Formula	Space group	Case	Functional	Remark	Result
orthorhombic In7N2PAs4	Imm2	-	r2SCAN	-	distance from As to its farthest first-shell neighbor 2.606 Å
monoclinic BaAg2GeSe3S	Cm	under biaxial strain of -0.75% in the (010) plane	PET-MAD-S 1.6 (machine-learned potential)	-	E_strain 0.596 meV per atom; average in-plane stress (σxx + σyy)/2 (tensile > 0) -0.503 GPa
monoclinic YAgSe2	C2/m	+3% biaxial strain in (100), no Poisson relaxation	PET-MAD-S 1.6 (machine-learned potential)	-	E_strain 15.14 meV per atom; average in-plane stress (σxx + σyy)/2 (tensile > 0) 2.939 GPa
tetragonal In4NPAs2	P-4m2	-	GFN1-xTB (tight binding)	-	lowest Γ-point phonon frequency excluding acoustic modes (imaginary reported as negative) 15.99 cm-1
trigonal NiCu5Al4	P3m1	-	HISS	doubtful	atomic volume 13 Å³/atom
tetragonal CoRuNi2Cu8	I4/mmm	-	PBEsol	-	c13 166.1 GPa; c33 244.0 GPa; c44 111.0 GPa; maximum local spin moment 1.651 μ_B; Poisson's ratio νH in the Hill approximation 0.340
monoclinic Ag8Cu	C2/m	-	EAM (force field)	-	Voigt–Reuss–Hill shear modulus 30.41 GPa; Young's modulus E in the Hill approximation 83.45 GPa; Poisson's ratio νH in the Hill approximation 0.372; isotropic aggregate VP 3.803 km/s; speed of sound (shear waves, polycrystal) 1.715 km/s; Debye temperature (elastic) 226.0 K
orthorhombic TiNb6Ga	Amm2	-	r2SCAN	-	average DOS within approximately ±0.2 eV of the Fermi level 1.055 states/eV per atom
hexagonal Al3Y3AgCuHg	P-6	-	PET-MAD-S 1.6 (machine-learned potential)	-	lowest Γ-point phonon frequency excluding acoustic modes (imaginary reported as negative) 84.97 cm-1
tetragonal ordered MgSe0.2Te0.8	I-4	-	PBEsol	-	ρ 3.712 g/cm3; ⟨dNN⟩ 2.685 Å; lattice constant a 10.02 Å; c lattice constant 6.337 Å; average distance from the Mg site to its 4 nearest neighbors 2.746 Å
monoclinic AlIn3Ga4P6Sb2	Pm	-	PBEsol	-	calculated electronic band gap 0.0 eV
rhombohedral Mg2Pb3SSe4	R3m	-	PBEsol	-	mh* (harmonic average over directions) 0.991 m_0
Ba2PtCu	R3m	-1.5% biaxial strain in the (0001) plane	HSE06	-	atomic volume 37 Å³/atom
orthorhombic NbPt3	Pmmn	under biaxial strain of +1% in the (001) plane	LDA	-	average DOS within approximately ±0.2 eV of the Fermi level 0.608 states/eV per atom
orthorhombic IrFeZn6	Pmm2	-	PBEsol	not the ground state	average DOS within approximately ±0.2 eV of the Fermi level 0.580 states/eV per atom; degree of spin polarisation around EF -41.56 %; Voigt–Reuss–Hill shear modulus 53.41 GPa; Young's modulus E in the Hill approximation 142.0 GPa; maximum local spin moment 1.999 μ_B; Poisson's ratio νH in the Hill approximation 0.329
KAlSe2	I-42d	at 8 GPa	HSE06	-	atomic volume 23 Å³/atom